Simulation summary

DFT-HSE06 predicts that Cu migration by the vacancy mechanism in wurtzite ZnO (space group P63mc) (path: the lowest for long-range travel within one plane, on Zn's site, paired with a vacancy of Zn, charge -2) (remark: a rival form or path lies close; the supercell may bias an open shell's anisotropy; not checked against measurements) has a minimum eigenvalue of ΔP$_{ij}$ = P$_{ij}$(saddle) − ⟨P$_{ij}$(ground state)⟩, averaged over orientations, P being the elastic dipole tensor (positive for expansion) of -11.0 eV, a middle principal value of the elastic dipole difference between the transition state and the orientational average of the ground state, positive for expansion of -3.8 eV and a max. principal value of the migration dipole tensor, transition state minus orientational average of the ground state (> 0 for expansion) of 0.1 eV.
RPBE predicts that Vac$_\text{Ti}$-mediated Pt$_\text{Ti}$ diffusion in TiN (path: the lowest for long-range travel) (remark: not checked against measurements) has a minimum eigenvalue of ΔP$_{ij}$ = P$_{ij}$(saddle) − ⟨P$_{ij}$(ground state)⟩, averaged over orientations, P being the elastic dipole tensor (positive for expansion) of 3.7 eV, a middle principal value of the elastic dipole difference between the transition state and the orientational average of the ground state, positive for expansion of 4.0 eV and a max. principal value of the migration dipole tensor, transition state minus orientational average of the ground state (> 0 for expansion) of 25.5 eV.
DFT-PBEsol predicts that interstitial magnesium (Mg$_\text{i}$) diffusion in HfO$_{2}$ (space group No. 29) (path: the lowest for long-range travel along one line, charge +2) (remark: not checked against measurements) has a minimum eigenvalue of ΔP$_{ij}$ = P$_{ij}$(saddle) − ⟨P$_{ij}$(ground state)⟩, averaged over orientations, P being the elastic dipole tensor (positive for expansion) of -14.1 eV, a middle principal value of the elastic dipole difference between the transition state and the orientational average of the ground state, positive for expansion of -1.0 eV and a max. principal value of the migration dipole tensor, transition state minus orientational average of the ground state (> 0 for expansion) of 10.8 eV.
DFT-r2SCAN gives Vac$_\text{In}$-mediated Be$_\text{In}$ diffusion in bixbyite In$_{2}$O$_{3}$ (space group No. 206) (path: the lowest for long-range travel, charge -4) (remark: the pair may not be bound; a rival form or path lies close; not checked against measurements) a minimum eigenvalue of ΔP$_{ij}$ = P$_{ij}$(saddle) − ⟨P$_{ij}$(ground state)⟩, averaged over orientations, P being the elastic dipole tensor (positive for expansion) of -4.4 eV, a middle principal value of the elastic dipole difference between the transition state and the orientational average of the ground state, positive for expansion of -1.4 eV and a max. principal value of the migration dipole tensor, transition state minus orientational average of the ground state (> 0 for expansion) of 8.7 eV.
DFT-r2SCAN predicts that interstitial lithium (Li$_\text{i}$) diffusion in ordered Hf$_{0.5}$Zr$_{0.5}$O$_{2}$ (space group No. 7) (an ordered alloy, path: the lowest for long-range travel along one line, charge +1) (remark: a rival form or path lies close; not checked against measurements) has a minimum eigenvalue of ΔP$_{ij}$ = P$_{ij}$(saddle) − ⟨P$_{ij}$(ground state)⟩, averaged over orientations, P being the elastic dipole tensor (positive for expansion) of -5.9 eV, a middle principal value of the elastic dipole difference between the transition state and the orientational average of the ground state, positive for expansion of 0.9 eV and a max. principal value of the migration dipole tensor, transition state minus orientational average of the ground state (> 0 for expansion) of 4.9 eV.
DFT-r2SCAN predicts that In migration by the interstitial mechanism in hexagonal La2O3 (space group P-3m1) (path: the lowest for long-range travel within one plane, charge +1) (remark: a rival form or path lies close; not checked against measurements) has a minimum eigenvalue of ΔP$_{ij}$ = P$_{ij}$(saddle) − ⟨P$_{ij}$(ground state)⟩, averaged over orientations, P being the elastic dipole tensor (positive for expansion) of -1.4 eV, a middle principal value of the elastic dipole difference between the transition state and the orientational average of the ground state, positive for expansion of 8.8 eV and a max. principal value of the migration dipole tensor, transition state minus orientational average of the ground state (> 0 for expansion) of 20.6 eV.
RPBE gives Co migration by the vacancy mechanism in Rh (space group Fm-3m) (path: the lowest for long-range travel, on Rh's site, paired with a vacancy of Rh) (remark: the same calculation in PBEsol missed its lab check) a minimum eigenvalue of ΔP$_{ij}$ = P$_{ij}$(saddle) − ⟨P$_{ij}$(ground state)⟩, averaged over orientations, P being the elastic dipole tensor (positive for expansion) of 0.1 eV, a middle principal value of the elastic dipole difference between the transition state and the orientational average of the ground state, positive for expansion of 0.8 eV and a max. principal value of the migration dipole tensor, transition state minus orientational average of the ground state (> 0 for expansion) of 9.9 eV.
DFT-HSE06 predicts that Vac$_\text{Mg}$-mediated Ti$_\text{Mg}$ diffusion in MgO (path: the lowest for long-range travel, charge 0) (remark: not checked against measurements) has a minimum eigenvalue of ΔP$_{ij}$ = P$_{ij}$(saddle) − ⟨P$_{ij}$(ground state)⟩, averaged over orientations, P being the elastic dipole tensor (positive for expansion) of 2.2 eV, a middle principal value of the elastic dipole difference between the transition state and the orientational average of the ground state, positive for expansion of 6.8 eV and a max. principal value of the migration dipole tensor, transition state minus orientational average of the ground state (> 0 for expansion) of 18.0 eV.
DFT-HSE06 predicts that interstitial silicon (Si$_\text{i}$) diffusion in InP (path: the lowest for long-range travel, charge +2) (remark: a rival form or path lies close; the same calculation in r2SCAN missed its lab check) has a minimum eigenvalue of ΔP$_{ij}$ = P$_{ij}$(saddle) − ⟨P$_{ij}$(ground state)⟩, averaged over orientations, P being the elastic dipole tensor (positive for expansion) of -3.4 eV, a middle principal value of the elastic dipole difference between the transition state and the orientational average of the ground state, positive for expansion of 3.5 eV and a max. principal value of the migration dipole tensor, transition state minus orientational average of the ground state (> 0 for expansion) of 11.9 eV.
RPBE predicts that Vac$_\text{Ti}$-mediated Mn$_\text{Ti}$ diffusion in C54 TiSi$_{2}$ (path: the lowest for long-range travel along one line) (remark: a rival form or path lies close; not checked against measurements) has a minimum eigenvalue of ΔP$_{ij}$ = P$_{ij}$(saddle) − ⟨P$_{ij}$(ground state)⟩, averaged over orientations, P being the elastic dipole tensor (positive for expansion) of -0.8 eV, a middle principal value of the elastic dipole difference between the transition state and the orientational average of the ground state, positive for expansion of 9.8 eV and a max. principal value of the migration dipole tensor, transition state minus orientational average of the ground state (> 0 for expansion) of 16.4 eV.
DFT-HSE06 gives interstitial hydrogen (H$_\text{i}$) diffusion in zinc-blende Si$_{0.5}$Ge$_{0.5}$ (space group No. 216) (an ordered alloy, path: the lowest for long-range travel, charge -1) (remark: not checked against measurements) a minimum eigenvalue of ΔP$_{ij}$ = P$_{ij}$(saddle) − ⟨P$_{ij}$(ground state)⟩, averaged over orientations, P being the elastic dipole tensor (positive for expansion) of -5.2 eV, a middle principal value of the elastic dipole difference between the transition state and the orientational average of the ground state, positive for expansion of 2.6 eV and a max. principal value of the migration dipole tensor, transition state minus orientational average of the ground state (> 0 for expansion) of 2.6 eV.
RPBE predicts that Vac$_\text{Mo}$-mediated Mg$_\text{Mo}$ diffusion in Mo (path: the lowest for long-range travel) (remark: a rival form or path lies close; the same calculation in PBEsol missed its lab check) has a minimum eigenvalue of ΔP$_{ij}$ = P$_{ij}$(saddle) − ⟨P$_{ij}$(ground state)⟩, averaged over orientations, P being the elastic dipole tensor (positive for expansion) of -3.4 eV, a middle principal value of the elastic dipole difference between the transition state and the orientational average of the ground state, positive for expansion of 0.9 eV and a max. principal value of the migration dipole tensor, transition state minus orientational average of the ground state (> 0 for expansion) of 3.2 eV.
DFT-HSE06 gives interstitial germanium (Ge$_\text{i}$) diffusion in anatase TiO$_{2}$ (path: the lowest for long-range travel, charge +4) (remark: not checked against measurements) a minimum eigenvalue of ΔP$_{ij}$ = P$_{ij}$(saddle) − ⟨P$_{ij}$(ground state)⟩, averaged over orientations, P being the elastic dipole tensor (positive for expansion) of -3.5 eV, a middle principal value of the elastic dipole difference between the transition state and the orientational average of the ground state, positive for expansion of -1.9 eV and a max. principal value of the migration dipole tensor, transition state minus orientational average of the ground state (> 0 for expansion) of 2.4 eV.
DFT-PBEsol predicts that Vac$_\text{Ga}$-mediated Al$_\text{Ga}$ diffusion in monoclinic Ga$_{2}$O$_{3}$ (path: the lowest for long-range travel along one line, charge -3) (remark: depends on the cell's size; a rival form or path lies close; not checked against measurements) has a minimum eigenvalue of ΔP$_{ij}$ = P$_{ij}$(saddle) − ⟨P$_{ij}$(ground state)⟩, averaged over orientations, P being the elastic dipole tensor (positive for expansion) of -2.5 eV, a middle principal value of the elastic dipole difference between the transition state and the orientational average of the ground state, positive for expansion of 10.9 eV and a max. principal value of the migration dipole tensor, transition state minus orientational average of the ground state (> 0 for expansion) of 12.5 eV.
DFT-r2SCAN predicts that interstitial carbon (C$_\text{i}$) diffusion in GaP (path: the lowest for long-range travel, charge 0) (remark: not checked against measurements) has a minimum eigenvalue of ΔP$_{ij}$ = P$_{ij}$(saddle) − ⟨P$_{ij}$(ground state)⟩, averaged over orientations, P being the elastic dipole tensor (positive for expansion) of -7.8 eV, a middle principal value of the elastic dipole difference between the transition state and the orientational average of the ground state, positive for expansion of 0.2 eV and a max. principal value of the migration dipole tensor, transition state minus orientational average of the ground state (> 0 for expansion) of 6.7 eV.
DFT-PBEsol predicts that C migration by the interstitial mechanism in monoclinic ZrO2 (space group P21/c) (path: the lowest for long-range travel within one plane, charge -2) (remark: not checked against measurements) has a minimum eigenvalue of ΔP$_{ij}$ = P$_{ij}$(saddle) − ⟨P$_{ij}$(ground state)⟩, averaged over orientations, P being the elastic dipole tensor (positive for expansion) of -9.1 eV, a middle principal value of the elastic dipole difference between the transition state and the orientational average of the ground state, positive for expansion of 1.1 eV and a max. principal value of the migration dipole tensor, transition state minus orientational average of the ground state (> 0 for expansion) of 7.5 eV.
DFT-HSE06 gives Vac$_\text{Y}$-mediated Al$_\text{Y}$ diffusion in C-type Y$_{2}$O$_{3}$ (path: the lowest for long-range travel, charge -3) (remark: a rival form or path lies close; not checked against measurements) a minimum eigenvalue of ΔP$_{ij}$ = P$_{ij}$(saddle) − ⟨P$_{ij}$(ground state)⟩, averaged over orientations, P being the elastic dipole tensor (positive for expansion) of -5.0 eV, a middle principal value of the elastic dipole difference between the transition state and the orientational average of the ground state, positive for expansion of 13.1 eV and a max. principal value of the migration dipole tensor, transition state minus orientational average of the ground state (> 0 for expansion) of 15.8 eV.
DFT-HSE06 predicts that interstitial germanium (Ge$_\text{i}$) diffusion in CuAu-type In$_{0.5}$Ga$_{0.5}$As (an ordered alloy, path: the lowest for long-range travel within one plane, charge +2) (remark: a rival form or path lies close; not checked against measurements) has a minimum eigenvalue of ΔP$_{ij}$ = P$_{ij}$(saddle) − ⟨P$_{ij}$(ground state)⟩, averaged over orientations, P being the elastic dipole tensor (positive for expansion) of -4.4 eV, a middle principal value of the elastic dipole difference between the transition state and the orientational average of the ground state, positive for expansion of -1.2 eV and a max. principal value of the migration dipole tensor, transition state minus orientational average of the ground state (> 0 for expansion) of 9.2 eV.
RPBE gives interstitial oxygen (O$_\text{i}$) diffusion in Ru (path: the lowest for long-range travel along one line) (remark: the same calculation in PBEsol missed its lab check) a minimum eigenvalue of ΔP$_{ij}$ = P$_{ij}$(saddle) − ⟨P$_{ij}$(ground state)⟩, averaged over orientations, P being the elastic dipole tensor (positive for expansion) of -18.6 eV, a middle principal value of the elastic dipole difference between the transition state and the orientational average of the ground state, positive for expansion of 8.9 eV and a max. principal value of the migration dipole tensor, transition state minus orientational average of the ground state (> 0 for expansion) of 8.9 eV.
DFT-HSE06 predicts that Pd migration by the interstitial mechanism in 4H-SiC (space group P63mc) (path: the lowest for long-range travel within one plane, charge 0) (remark: a rival form or path lies close; not checked against measurements) has a minimum eigenvalue of ΔP$_{ij}$ = P$_{ij}$(saddle) − ⟨P$_{ij}$(ground state)⟩, averaged over orientations, P being the elastic dipole tensor (positive for expansion) of -10.8 eV, a middle principal value of the elastic dipole difference between the transition state and the orientational average of the ground state, positive for expansion of 7.3 eV and a max. principal value of the migration dipole tensor, transition state minus orientational average of the ground state (> 0 for expansion) of 15.5 eV.
DFT-HSE06 predicts that interstitial arsenic (As$_\text{i}$) diffusion in AlN (path: the lowest for long-range travel, charge -1) (remark: a rival form or path lies close; not checked against measurements) has a minimum eigenvalue of ΔP$_{ij}$ = P$_{ij}$(saddle) − ⟨P$_{ij}$(ground state)⟩, averaged over orientations, P being the elastic dipole tensor (positive for expansion) of -4.9 eV, a middle principal value of the elastic dipole difference between the transition state and the orientational average of the ground state, positive for expansion of -3.9 eV and a max. principal value of the migration dipole tensor, transition state minus orientational average of the ground state (> 0 for expansion) of 12.6 eV.
DFT-PBEsol predicts that interstitial silver (Ag$_\text{i}$) diffusion in Ge (path: the lowest for long-range travel, charge +1) (remark: the same calculation in r2SCAN missed its lab check) has a minimum eigenvalue of ΔP$_{ij}$ = P$_{ij}$(saddle) − ⟨P$_{ij}$(ground state)⟩, averaged over orientations, P being the elastic dipole tensor (positive for expansion) of -1.1 eV, a middle principal value of the elastic dipole difference between the transition state and the orientational average of the ground state, positive for expansion of 2.8 eV and a max. principal value of the migration dipole tensor, transition state minus orientational average of the ground state (> 0 for expansion) of 2.8 eV.
DFT-PBEsol predicts that Vac$_\text{Cu}$-mediated Zn$_\text{Cu}$ diffusion in Cu (path: the lowest for long-range travel) (remark: a rival form or path lies close; this method missed its lab check) has a minimum eigenvalue of ΔP$_{ij}$ = P$_{ij}$(saddle) − ⟨P$_{ij}$(ground state)⟩, averaged over orientations, P being the elastic dipole tensor (positive for expansion) of -0.8 eV, a middle principal value of the elastic dipole difference between the transition state and the orientational average of the ground state, positive for expansion of -0.1 eV and a max. principal value of the migration dipole tensor, transition state minus orientational average of the ground state (> 0 for expansion) of 5.8 eV.
DFT-r2SCAN gives interstitial calcium (Ca$_\text{i}$) diffusion in low quartz (SiO$_{2}$) (path: the lowest for long-range travel along one line, charge +2) (remark: not checked against measurements) a minimum eigenvalue of ΔP$_{ij}$ = P$_{ij}$(saddle) − ⟨P$_{ij}$(ground state)⟩, averaged over orientations, P being the elastic dipole tensor (positive for expansion) of -3.0 eV, a middle principal value of the elastic dipole difference between the transition state and the orientational average of the ground state, positive for expansion of -0.6 eV and a max. principal value of the migration dipole tensor, transition state minus orientational average of the ground state (> 0 for expansion) of 4.9 eV.